Computed values

- reconstructed bare monoclinic HfO2(001) with 2.8 nm⁻² of O sites then each taken by 2 Cl, recoil ejection of Hf from the surface, kick along the outward normal to the Hf atom, which has 4 Hf-O and 2 Hf-Cl bonds to the surface and lies 3.39 Å below the highest atom, 1.06 nm² cell at 0 K, one trajectory after a recoil of 15.22 eV, the departing fragment being the kicked atoms with any ligands that hung on them, less any that have broken away: r²SCAN molecular dynamics (remark: may be off, as the trajectory didn't conserve energy well) kinetic energy of the leaving fragment in the normal direction, t = 14.43 fs 12.57 eV, kinetic energy of the leaving fragment in the normal direction, t = 27.44 fs 8.91 eV, kinetic energy of the leaving fragment in the normal direction, t = 45.32 fs 5.72 eV, kinetic energy of the leaving fragment in the normal direction, t = 69.32 fs 3.69 eV, kinetic energy of the leaving fragment in the normal direction, t = 96.31 fs 2.36 eV, kinetic energy of the leaving fragment in the normal direction, t = 135.31 fs 0.88 eV
- rearranged amorphous InGaZnO4 with OH, then modified by adding 3.4 HF per nm², recoil ejection of Zn from the surface, kick along the outward normal to the Zn atom, which has 3 Zn-O and 1 Zn-F bonds to the surface and lies 1.29 Å below the highest atom, 1.16 nm² cell at 0 K, one trajectory after a recoil of 10.38 eV, the departing fragment being the kicked atoms with any ligands that hung on them, less any that have broken away: r²SCAN molecular dynamics (remark: may be off, as the trajectory didn't conserve energy well; a learned potential made the glass) kinetic energy of the leaving fragment in the normal direction, t = 194.8 fs 0.89 eV, kinetic energy of the leaving fragment in the normal direction, t = 221.8 fs 1.01 eV, kinetic energy of the leaving fragment in the normal direction, t = 251.83 fs 1.01 eV, kinetic energy of the leaving fragment in the normal direction, t = 285.1 fs 0.29 eV
- uncovered (001) face of WO3 in the monoclinic phase, recoil ejection of WO from the surface, 13.67 eV recoil of WO as a whole along the outward surface normal, 5 W-O bonds to the surface, W 1.65 Å below the highest atom, 1.08 nm² cell, 0 K, single trajectory, departing fragment = kicked atoms plus any ligands still attached, minus any atoms that broke away: r²SCAN molecular dynamics (remark: may be off, as the trajectory didn't conserve energy well) kinetic energy of the leaving fragment in the normal direction, t = 15.33 fs 11.57 eV, kinetic energy of the leaving fragment in the normal direction, t = 31.24 fs 7.73 eV, kinetic energy of the leaving fragment in the normal direction, t = 52.18 fs 4.27 eV, kinetic energy of the leaving fragment in the normal direction, t = 80.25 fs 3.57 eV, kinetic energy of the leaving fragment in the normal direction, t = 107.25 fs 3.45 eV, kinetic energy of the leaving fragment in the normal direction, t = 137.25 fs 1.86 eV
- aluminum (110) (clean starting surface, added chlorine coverage 6.7 nm⁻²), recoil ejection of Al from the surface, kick along the outward normal to the Al atom, which has 7 Al-Al and 2 Al-Cl bonds to the surface and lies 2.08 Å below the highest atom, 0.90 nm² cell at 0 K, one trajectory after a recoil of 8.192 eV, the departing fragment being the kicked atoms with any ligands that hung on them, less any that have broken away: r²SCAN molecular dynamics kinetic energy of the leaving fragment in the normal direction, t = 143.04 fs 0.68 eV, kinetic energy of the leaving fragment in the normal direction, t = 162.52 fs 0.65 eV, kinetic energy of the leaving fragment in the normal direction, t = 188.38 fs 1.23 eV
- monolayer of MoS2, then modified (added O: 8.6 per nm²), recoil ejection of SO from the surface, kick along the outward normal to the group SO as a whole, which has 2 S-O bonds to the surface and whose S lies 3.25 Å below the highest atom, 1.40 nm² cell at 0 K, one trajectory after a recoil of 3.075 eV, the departing fragment being the kicked atoms with any ligands that hung on them, less any that have broken away: r²SCAN molecular dynamics (remark: may be off, as the trajectory didn't conserve energy well) kinetic energy of the leaving fragment in the normal direction, t = 15.52 fs 2.50 eV, kinetic energy of the leaving fragment in the normal direction, t = 33.97 fs 1.76 eV, kinetic energy of the leaving fragment in the normal direction, t = 53.7 fs 1.60 eV, kinetic energy of the leaving fragment in the normal direction, t = 74.37 fs 1.38 eV, kinetic energy of the leaving fragment in the normal direction, t = 95.37 fs 1.23 eV, kinetic energy of the leaving fragment in the normal direction, t = 119.37 fs 0.95 eV
- O/Ge(100) at a coverage of 1.6 nm⁻² (substrate initially bare with p(2×2) buckled dimers), recoil ejection of Ge from the surface, kick along the outward normal to the Ge atom, which has 3 Ge-Ge and 2 Ge-O bonds to the surface and lies 0.82 Å below the highest atom, 1.28 nm² cell at 0 K, one trajectory after a recoil of 5.984 eV, the departing fragment being the kicked atoms with any ligands that hung on them, less any that have broken away: r²SCAN molecular dynamics kinetic energy of the leaving fragment in the normal direction, t = 14.63 fs 4.90 eV, kinetic energy of the leaving fragment in the normal direction, t = 27.8 fs 3.67 eV, kinetic energy of the leaving fragment in the normal direction, t = 45.05 fs 3.26 eV, kinetic energy of the leaving fragment in the normal direction, t = 62.99 fs 2.60 eV, kinetic energy of the leaving fragment in the normal direction, t = 83.99 fs 1.71 eV, kinetic energy of the leaving fragment in the normal direction, t = 110.99 fs 0.90 eV
- GaN (0001) bearing three Cl atoms for each four Ga atoms of the top layer, recoil ejection of GaCl from the surface, outward-normal kick to the whole GaCl group incl. shared ligands, 3 Ga-N, 1 Ga-Cl and 1 Cl-Ga bonds to the surface, Ga 2.12 Å below the highest atom, 1.05 nm² cell, 0 K, one trajectory, 8.724 eV recoil, departing fragment = kicked atoms plus ligands that stayed on them, minus any that broke away: r²SCAN molecular dynamics (remark: may be off, as the trajectory didn't conserve energy well) kinetic energy of the leaving fragment in the normal direction, t = 201.44 fs 0.21 eV, kinetic energy of the leaving fragment in the normal direction, t = 274.42 fs 0.07 eV, kinetic energy of the leaving fragment in the normal direction, t = 395.12 fs 0.26 eV, kinetic energy of the leaving fragment in the normal direction, t = 456.87 fs 0.60 eV
- amorphous SiO2 with 4.1 Si-CH3 per nm², recoil ejection of Si(CH3) from the surface, kick along the outward normal to the group Si(CH3) as a whole, which has 3 Si-O bonds to the surface and whose Si lies 2.25 Å below the highest atom, 1.45 nm² cell at 0 K, one trajectory after a recoil of 30.63 eV, the departing fragment being the kicked atoms with any ligands that hung on them, less any that have broken away: r²SCAN molecular dynamics (remark: a learned potential made the glass) kinetic energy of the leaving fragment in the normal direction, t = 4.61 fs 28.52 eV, kinetic energy of the leaving fragment in the normal direction, t = 9.22 fs 24.79 eV, kinetic energy of the leaving fragment in the normal direction, t = 13.86 fs 20.56 eV, kinetic energy of the leaving fragment in the normal direction, t = 19.49 fs 16.38 eV, kinetic energy of the leaving fragment in the normal direction, t = 25.76 fs 12.42 eV, kinetic energy of the leaving fragment in the normal direction, t = 33.51 fs 8.45 eV